Calculations on the aqueous equilibrium [Ru(H2O)6]³⁺ + CH3S⁻ ⇌ [Ru(CH3S)(H2O)5]²⁺ + H2O (ligand, in any protonation state: methanethiolate) with PBE0-D3(BJ)/SMD//B3LYP-D4 with 12 explicit outer waters (remark: the same calculation in ωB97M-V/SMD missed its lab check; the method's mean absolute error on like measurements is 2.2 log units; a structure keeps a stray imaginary mode) yield a log10 of the binding constant at 25 °C of 18.3.
Calculations on a Ga atom (bonded to 4 O at 1.79 to 1.89 Å) (the lower in coupling of 2 such) in amorphous Ga-Zn-O with Ga:Zn = 5:1 (no defects, quench #2) with DFT (r2SCAN) (remark: such values missed their lab check; a learned potential made the glass) yield a quadrupole coupling C_Q of ⁷¹Ga of 10.8 MHz and a field-gradient asymmetry η of 0.78.
Calculations on the reaction NH2* + aniline → NHPh* + NH3 (surface group's replacement) on GaN(10-10), with one NH2 on each top Ga and one H on each top N (0.99 nm² cell) with HSE06-D3(BJ)//r2SCAN+rVV10 (remark: not checked against measurements) yield an adsorption energy before reaction (negative if bound) of -0.79 eV, a reaction energy (from the separated reactants to the separated products) of -0.28 eV, a reaction energy (from the separated reactants to the separated products, at the best site found) of -0.38 eV, a reaction energy (from the separated reactants to the adsorbed products, before desorption) of -0.77 eV and a desorption energy of the gaseous product of 0.48 eV.
Calculations on the etch step (*O)3Sn(OH) + HF(g) → (*O)3SnF + H2O(g) (HF replacing OH; Sn in place of the reacting Si atom) on α-cristobalite SiO2 cut along the (101) plane and hydroxylated to 4.9 Q³ Si–OH groups per nm² (1.63 nm² surface cell) with r2SCAN+rVV10 yield a zero-point correction to the reaction energy (from the separated reactants to the separated products) of 0.00 eV.
Calculations on the etch step *RhF3 + *F → RhF4(g) (the Rh is an adatom, and takes F from the terrace) on Rh(111) with 4.0×10¹⁴ F/cm² on its terrace (0.99 nm² surface cell) with RPBE//r2SCAN+rVV10 (remark: not checked against measurements; its electronic state is in doubt; r2SCAN+rVV10's magnetism here may be an artefact; the open-shell product is less sure) yield a reaction energy (to the separated products) of 2.11 eV, a desorption energy of the gaseous product of 2.11 eV and a desorption energy of the gaseous product (from its lowest adsorbed form found) of 2.22 eV.
With RPBE-D3//r2SCAN+rVV10, we obtain for adsorbed CHF3 on a hydroxylated wurtzite ZnO(10-10) slab with 3.0 terminal OH, 3.0 bridging OH and 3.0 H2O per square nanometre (molecular adsorption, coverage 0.75 nm⁻²) (remark: not checked against measurements) an adsorption energy (negative if bound) of -0.24 eV.
With transition-state theory on rev-vdW-DF2//r2SCAN+rVV10 (no better than guessing on published processes), we obtain for the initial uptake of HfCl4 after the inhibitor (dimethylamino)trimethylsilane (100 Pa; a full layer wherever it stays) on bare (001) face of TiSi2 in the C54 structure versus a-SiO2 with an areal OH density of 4.1 nm⁻² (precursor gas at 10 Pa) (remark: this method missed its lab check on sticking probabilities; first steps on ideal surfaces, not a film's selectivity; one patch of a glass that a learned potential made; the slab has a lower form; this approach missed its lab check on selectivity; uptake on SiO2 may be too high; uptake on TiSi2(001) is rough) a log10 of the uptake rate on TiSi2(001) over that on SiO2 (150 °C) of 16.4 and a log10 of the uptake rate on TiSi2(001) over that on SiO2 (250 °C) of 14.3.
With hybrid DFT (HSE06), we obtain for interstitial O in a stack of amorphous Al2O3 between Mo(110) electrodes (2.1 Å from the electrode's outer plane at interface 1, 8.9×10¹³ per cm²) (remark: one site in one model; not checked against measurements) a formation energy at the electrode's Fermi level (against O2 molecules) of -4.15 eV.
Calculations on antimony hopping between interstitial positions in AlN (aluminum nitride) (path: the lowest for long-range travel within one plane, charge -1) with DFT (r2SCAN) (remark: depends on the cell's size; a rival form or path lies close; not checked against measurements) yield a lowest principal value of the saddle's elastic dipole less the ground state's orientation average (positive if it expands the crystal) of -7.8 eV, a middle principal value of the saddle's elastic dipole less the ground state's orientation average (positive if it expands the crystal) of -7.7 eV and a highest principal value of the saddle's elastic dipole less the ground state's orientation average (positive if it expands the crystal) of 21.8 eV.
With r2SCAN+rVV10, we obtain for the reaction AlMe3 → AlMe2* + Me* (dissociative adsorption) on bare Si(100), with buckled dimers (p(2×2)) (1.18 nm² cell) a change in the cell's outward dipole (with the products adsorbed, from the surface before the step) of 0.36 e Å.
With LAK on r2SCAN geometries, we obtain for a Zn atom (bonded to 4 O at 1.95 to 2.03 Å) in a-InGaZnO4 at a low density of 5.24 g/cm³ (no defects, quench #5) (remark: such values missed their lab check; a learned potential made the glass) a quadrupole coupling C_Q of ⁶⁷Zn of -13.3 MHz.
With r2SCAN with HSE06 band edges, we obtain for substitutional iridium on the silicon site in 4H-silicon carbide (site 2b, first shell 4 × C at 1.89 Å on average, in the dopant's best-case growth limit, with Ir at -0.87 eV and Si at -0.59 eV versus their elemental reference phases) (remark: an unsure finite-size correction; not checked against measurements) a formation energy with Fermi level at valence band top (charge -3) of 14.22 eV.
With r2SCAN-D4//ωB97X-D3(BJ), we obtain for the gas-phase dissociative ionization e⁻ + Ru(allyl)I(CO)2 → RuI(CO)2⁺ + allyl + 2 e⁻ (remark: not checked against measurements) a thermochemical threshold energy at 0 K of 10.74 eV.
With rev-vdW-DF2//r2SCAN+rVV10, we obtain for the reaction Zr(NMe2)4 → Zr(NMe2)3* + NMe2* (Zr(NMe2)4 = tetrakis(dimethylamido)zirconium) on amorphous Al2O3 surface bearing 7.2 OH groups per nm² (1.11 nm² supercell) (remark: r2SCAN+rVV10 missed its lab check on barriers; crowded by its periodic images; one patch of a glass that a learned potential made; other bonds change too; the saddle may be that of another motion; the slab has a lower form) a transition-state energy (relative to the separated reactants) of -0.84 eV.
Calculations on a surface Al atom (bonded to 6 Ru and 3 Al, and to Cl of the adsorbate; level with the adsorbate-free surface's top heavy atom) beside reacted ClF3 (split into Cl (on Al and Ru), F (on Al and Ru) and 2 × F (on Al)) on bare RuAl(110) (coverage 1.00 per nm²) with r2SCAN ΔSCF on r2SCAN+rVV10 geometries (remark: its lab check passed, but had no case like this; other products may be lower) yield a core-level Al 2p3/2 binding-energy shift (relative to the substrate's own line) of 0.66 eV, an initial-state part of the Al 2p3/2 shift (relative to the substrate's own line) of 0.78 eV and a final-state (screening) part of the Al 2p3/2 shift (relative to the substrate's own line) of -0.12 eV.
With ωB97M-V//ωB97X-D3(BJ), we obtain for gaseous ScCl2(OEt) (name: dichloro(ethoxo)scandium) (remark: not checked against measurements) a vertical ionization energy of 10.67 eV, an adiabatic ionization energy of 9.84 eV, a vertical electron affinity of 0.94 eV, an adiabatic electron affinity of 1.24 eV and an anion vertical detachment energy of 1.48 eV.